Na<sub>3</sub>AgI<sub>3</sub>Br (Pm-3m) / WC / conduction-band effective mass: 0.21 m₀